AuRhS2 (space group P2/c, no. 13); r²SCAN shifted to the HSE06 gap; long-wavelength refractive index: 3.64; electronic contribution to the dielectric constant: 13.3; real refractive index (589 nm): 4.64; optical anisotropy Δn in the long-wavelength limit: 0.384; Δn(589 nm): 1.021; E_onset (direct absorption, α = 1/μm): 1.04 eV